1. Mg2ZrO4 (space group C2/m): r2SCAN mean distance from the Zr site to its 6 nearest neighbours 2.120 Å
2. cubic VAlBa2O6 (space group Fm-3m): PET-MAD-S 1.6 (machine-learned potential) volume 12 Å³/atom